When the Σ7 (321)[-111] symmetric tilt grain boundary in fcc Al is calculated with LAK + Landauer transport (remark: the same calculation in r2SCAN missed its lab check), the RA product is 0.390 fΩ m², the 1 − T̄ (T̄ = mean electron transmission probability) is 34.9 % and the area-normalized Landauer conductance is 0.8932 ×10¹⁵ S/m².
When the hcp Ru(0001) / one sheet of 2H-MoS2 / hcp Ru(0001) junction (layers from the bottom up, 4:3:4 surface unit cells, at most 1% strain, close-packed rows turned 30° then 30° layer by layer, zigzag rows for the sheet) is calculated with LAK + Landauer transport (remark: the same calculation in r2SCAN missed its lab check on sharp joins of pure metals; an idealized interface), the RA product is 1.96 fΩ m², the 1 − T̄ (T̄ = mean electron transmission probability) is 76.8 % and the area-normalized Landauer conductance is 0.3921 ×10¹⁵ S/m².
We ran PBEsol + Landauer transport on the (11-22)[1-100] symmetric tilt grain boundary in hcp Zr (remark: the same calculation in r2SCAN missed its lab check; a lower structure may exist) and found that its RA product is 3.08 fΩ m², its 1 − T̄ (T̄ = mean electron transmission probability) is 62.9 % and its area-normalized Landauer conductance is 0.2042 ×10¹⁵ S/m².
We ran PBEsol+SOC + Landauer transport on the Σ79 (11 1 6)[11-2] symmetric tilt grain boundary in bcc W (remark: the same calculation in r2SCAN missed its lab check) and found that its RA product is 1.46 fΩ m², its 1 − T̄ (T̄ = mean electron transmission probability) is 53.5 % and its area-normalized Landauer conductance is 0.3663 ×10¹⁵ S/m².
We ran LAK + Landauer transport on the Σ35 (513)[11-2] symmetric tilt grain boundary in rock-salt TiN (remark: the same calculation in r2SCAN missed its lab check on pure metals' clean boundaries) and found that its RA product is 0.987 fΩ m², its 1 − T̄ (T̄ = mean electron transmission probability) is 55.4 % and its area-normalized Landauer conductance is 0.5608 ×10¹⁵ S/m².
When the bcc Mo(110) / Si-terminated fluorite CoSi2(111) junction (listed from the bottom up, matched at 12:7 surface cells, strained by up to 1.7%, each crystal's close-packed rows turned from the last one's by 24°) is calculated with LAK + Landauer transport (remark: the same calculation in r2SCAN missed its lab check on sharp joins of pure metals; an idealized interface), the RA product is 1.88 fΩ m², the mean probability of electron backscattering into the lower Mo for incidence from that side is 69.0 %, the mean interface reflection probability for electrons from the upper CoSi$_{2}$ is 58.4 % and the area-normalized Landauer conductance is 0.3391 ×10¹⁵ S/m².
When the asymmetric 35.4° grain boundary (1 -4 1)/(-11 -4 5) (Σ27) in fluorite AuAl2 is calculated with r2SCAN + Landauer transport (remark: this method missed its lab check on pure metals' clean boundaries; may not be converged), the RA product is 1.17 fΩ m², the ⟨R⟩ for electrons impinging from the (1 $\bar{4}$ 1) grain is 46.9 %, the ⟨R⟩ for electrons impinging from the ($\bar{1}$1 $\bar{4}$ 5) grain is 46.2 % and the area-normalized Landauer conductance is 0.3961 ×10¹⁵ S/m².
When aluminum on the iridium sublattice at the asymmetric Σ75 boundary between (3 $\bar{4}$ 0) and (2 $\bar{1}$1 10) grains of CsCl-type IrAl misoriented by 52.2° (5.95 antisite defects per nm², lowest-energy structure found) is calculated with LAK + Landauer transport (remark: the same calculation in r2SCAN missed its lab check on pure metals' clean boundaries; a lower structure may exist; may not be converged), the RA product is 18.0 fΩ m², the 1 − T̄ (T̄ = mean electron transmission probability) is 83.5 % and the area-normalized Landauer conductance is 0.04640 ×10¹⁵ S/m².
When the hcp Ru(0001) / about 10 Å of melt-quenched Ti2ON / hcp Ru(0001) junction (mean of 3 small samples, listed from the bottom up, close-packed rows parallel) is calculated with r2SCAN + Landauer transport (remark: this method missed its lab check on sharp joins of pure metals; a learned potential made the glass; the film is partly ordered), the RA product is 5.95 fΩ m².
When the Σ25 (430)[001] symmetric tilt grain boundary in bcc Nb is calculated with LAK + Landauer transport (remark: the same calculation in r2SCAN missed its lab check), the RA product is 0.487 fΩ m², the 1 − T̄ (T̄ = mean electron transmission probability) is 47.4 % and the area-normalized Landauer conductance is 0.9740 ×10¹⁵ S/m².
When the (21$\bar{3}$2) boundary between twin-related grains of WC-type MoP is calculated with PBEsol + Landauer transport (remark: the same calculation in r2SCAN missed its lab check on pure metals' clean boundaries), the RA product is 2.11 fΩ m², the 1 − T̄ (T̄ = mean electron transmission probability) is 58.9 % and the area-normalized Landauer conductance is 0.2798 ×10¹⁵ S/m².
We ran PBEsol + Landauer transport on the fcc Rh(111) / 3.6 S atoms per nm² / fcc Rh(111) junction (listed from the bottom up, close-packed rows parallel, the two leads aligned) (remark: the same calculation in r2SCAN missed its lab check on sharp joins of pure metals; an idealized interface) and found that its RA product is 0.298 fΩ m², its 1 − T̄ (T̄ = mean electron transmission probability) is 39.2 % and its area-normalized Landauer conductance is 1.317 ×10¹⁵ S/m².
We ran LAK + Landauer transport on the antiphase boundary on (0 0 1) with displacement vector 1/2[1 -1 0] in L12 Al3Li (remark: the same calculation in r2SCAN missed its lab check on pure metals' clean boundaries) and found that its RA product is 0.416 fΩ m², its 1 − T̄ (T̄ = mean electron transmission probability) is 27.2 % and its area-normalized Landauer conductance is 0.6549 ×10¹⁵ S/m².
We ran LAK + Landauer transport on the Σ99 (557)[1-10] symmetric tilt grain boundary in fcc Ir (remark: the same calculation in r2SCAN missed its lab check; a lower structure may exist) and found that its RA product is 0.596 fΩ m², its 1 − T̄ (T̄ = mean electron transmission probability) is 52.9 % and its area-normalized Landauer conductance is 0.8885 ×10¹⁵ S/m².
When the Σ13 (320)[001] symmetric tilt grain boundary in rock-salt ZrN is calculated with PBEsol + Landauer transport (remark: the same calculation in r2SCAN missed its lab check on pure metals' clean boundaries), the RA product is 0.896 fΩ m², the 1 − T̄ (T̄ = mean electron transmission probability) is 50.2 % and the area-normalized Landauer conductance is 0.5605 ×10¹⁵ S/m².
When the fcc Cu(111) / Os2Al3-type Os2Al3(110) junction (from bottom to top, interface supercell of 12:2 surface cells, strain no more than 2.3%, close-packed rows 12° off those of the crystal before) is calculated with LAK + Landauer transport (remark: the same calculation in r2SCAN missed its lab check on sharp joins of pure metals; an idealized interface), the RA product is 2.74 fΩ m², the mean probability of electron backscattering into the lower Cu for incidence from that side is 78.2 %, the mean interface reflection probability for electrons from the upper Os$_{2}$Al$_{3}$ is 55.5 % and the area-normalized Landauer conductance is 0.2435 ×10¹⁵ S/m².